HSE06 run on zinc-blende GaAs (F-43m, #216), Ti at an interstitial site (Ti_i), charge +2, spin 1, about C3v symmetry, nucleus: Ga with 4 As at 2.44 to 2.49 Å, 4.7 Å from the atom with the most spin, mean of 6 alike (remark: the isotropic part lacks core polarization) finished: ⁶⁹Ga A-tensor eigenvalue of least magnitude = 7.80 MHz, intermediate-magnitude principal value of the ⁶⁹Ga hyperfine tensor = 7.84 MHz, ⁶⁹Ga A-tensor eigenvalue of largest magnitude = 9.61 MHz
HSE06 run on wurtzite GaN (P63mc, #186), Mn–vacancy defect pair (Mn_Ga–v_N), charge 0, spin 5/2, about Cs symmetry, nucleus: Ga with 4 N at 1.94 to 1.97 Å, 5.13 Å from the atom with the most spin (remark: the isotropic part lacks core polarization) finished: ⁶⁹Ga A-tensor eigenvalue of least magnitude = 3.83 MHz, intermediate-magnitude principal value of the ⁶⁹Ga hyperfine tensor = 3.84 MHz, ⁶⁹Ga A-tensor eigenvalue of largest magnitude = 5.41 MHz
HSE06 run on monoclinic Ga2O3, Be–Zr defect pair (Be_Ga–Zr_Ga), charge +1, spin 1/2, on the Ga site with 4 O at a mean 1.84 Å and the Ga site with 6 O at a mean 2.00 Å, about C1 symmetry, nucleus: Ga with 6 O at 1.92 to 2.11 Å, 2.11 Å from the atom with the most spin (remark: the isotropic part lacks core polarization) finished: ⁶⁹Ga A-tensor eigenvalue of least magnitude = -45.0 MHz, intermediate-magnitude principal value of the ⁶⁹Ga hyperfine tensor = -45.3 MHz, ⁶⁹Ga A-tensor eigenvalue of largest magnitude = -47.6 MHz